DFT results

TiNbVW [F4̄3m, cubic], (001) plane strained biaxially by +1.5%, remaining dimensions unchanged
functional: r2SCAN+rVV10
electronic DOS in a window of about ±0.2 eV centered on the Fermi energy: 1.643 states/eV per atom
Fermi velocity averaged over the Fermi surface: 3.759 10⁵ m/s
energy difference ΔE with respect to the unstrained lattice: 9.220 meV atom⁻¹
mean biaxial stress (tension positive): 6.039 GPa

Li2HgSiS2Se2 [Fmm2]
functional: PBEsol
static εr: 11